DFT results

monoclinic ordered Hf₀.₅Ti₀.₅S₂ [P2/m], P = 2 GPa | PBE+D3(BJ) | longest center-to-vertex distance in the Ti coordination polyhedron 2.427 Å | ΔV/V -4.507 %
baddeleyite-type TiO₂, -1.5% biaxial strain parallel to (010) | PBEsol | longest center-to-vertex distance in the Ti coordination polyhedron 2.143 Å | strain component in the direction normal to (010) 1.110 %
monoclinic Ti₃SiO₈ [C2/m], +0.8% biaxial strain parallel to (001) | PBE | longest center-to-vertex distance in the Ti coordination polyhedron 2.007 Å | strain component in the direction normal to (001) -0.890 %
orthorhombic Ti₂PbBaO₆ [Amm2], +0.75% biaxial strain parallel to (001) | PBEsol | longest center-to-vertex distance in the Ti coordination polyhedron 2.164 Å | strain component in the direction normal to (001) -0.450 %
monoclinic ordered Hf₀.₂₅Ti₀.₇₅O₂ [Cm], +1% biaxial strain parallel to (100) | PBEsol | longest center-to-vertex distance in the Ti coordination polyhedron 2.258 Å | strain component in the direction normal to (100) -1.241 %
orthorhombic TiLa₂O₅, -2% biaxial strain parallel to (010) | r2SCAN | longest center-to-vertex distance in the Ti coordination polyhedron 2.042 Å | strain component in the direction normal to (010) 1.769 %
Ti3VSi8 [C222], +1% biaxial strain in the (001) plane | PBEsol | longest center-to-vertex distance in the Ti coordination polyhedron 2.774 Å | strain component in the direction normal to (001) -0.346 %
orthorhombic Co₂VTi [Pmm2], +2.4% biaxial strain parallel to (001) | PBE | longest center-to-vertex distance in the Ti coordination polyhedron 3.158 Å | strain component in the direction normal to (001) -2.795 %
TiRuNi2Si8 [Cmmm] | PBEsol | longest center-to-vertex distance in the Ti coordination polyhedron 2.561 Å
monoclinic CrTi₂ZrC₄ [C2/m], +0.5% biaxial strain parallel to (001) | PBEsol | longest center-to-vertex distance in the Ti coordination polyhedron 2.206 Å | strain component in the direction normal to (001) -0.292 %
B11 CuTi, +2.25% biaxial strain parallel to (001) | PBEsol (remark: doubtful) | longest center-to-vertex distance in the Ti coordination polyhedron 3.151 Å
monoclinic TiSiN₂O [Cc], +2.4% biaxial strain parallel to (010) | r2SCAN | longest center-to-vertex distance in the Ti coordination polyhedron 1.953 Å | strain component in the direction normal to (010) -2.694 %